First-principles data

Pt7Ge (Fm-3m), neutral Ge-on-Pt antisite (next to 12 Pt), 32-atom cell, Pt-rich
functional: rev-vdW-DF2
formation energy E_f: 0.8 eV

Ga2Ni4TiSc (P-6m2), neutral nickel-site vacancy (next to 3 Ga, 4 Ni, 3 Sc and 1 Ti), 32 atoms per supercell
functional: r2SCAN meta-GGA
average outward displacement of the defect's nearest neighbors: 0.005 Å
maximum host-atom displacement Δr_max: 0.162 Å

Zn3CdSe2Te2 (Pmm2), neutral cadmium-site vacancy, 32 atoms per supercell
functional: HSE06 hybrid DFT
calculated largest energy gap near the Fermi level: 0.983 eV

GaAlAg2Te4 (I-4), germanium dopant on an aluminum site, 1 out of 4
functional: DFT (PBEsol)
calculated HOMO-LUMO energy gap ΔEHL: 0.000 eV
calculated largest energy gap near the Fermi level: 0.259 eV

MoIr2Co (Cmcm), Ni substituting for Co, 1 in 8
functional: DFT (PBEsol)
N(E) within ~0.4 eV of EF: 0.846 states/eV per atom

(11-20)-oriented SnTi4N2O surface (P-6m2), 4.6-Å-thick slab
functional: DFT (PBEsol)
work function Φ: 3.3 eV

body-centered cubic niobium metal, zinc on a lattice site, 1 out of 32
functional: rVV10
N(E) within ~0.4 eV of EF: 1.347 states/eV per atom

D022 tantalum trialuminide, beryllium dopant on an aluminum site (site 1 of 2), 1 out of 27
functional: r2SCAN meta-GGA
N(E) within ~0.4 eV of EF: 0.187 states/eV per atom

MgGeSn2O6 (R3), gallium dopant on a tin site (site 2 of 2), 1 out of 8
functional: HSE06 hybrid DFT
remark: doubtful: it includes the strain energy of another functional's geometry
ΔE_sub: -0.7 eV

Ta2MoWIr6Co6 (Imm2)
functional: DFT-LDA
remark: doubtful: the result may owe much to the strain of another method's geometry
N(E) within ~0.4 eV of EF: 0.764 states/eV per atom

titanium trisulfide (P2_1/m), gold dopant on a titanium site, 1 out of 8
functional: r²SCAN+rVV10
unit-cell parameter a: 5.048 Å
cell length b: 3.449 Å
unit cell dimension c: 8.895 Å
average nearest-neighbor distance at the 8-coordinate dopant site: 2.731 Å
relative variation of the volume per atom: 3.313 %

CrLi2F6 (P4_2/mnm), palladium dopant on a lithium site, 1 out of 8
functional: r2SCAN meta-GGA
remark: doubtful
ΔE_sub: 4.2 eV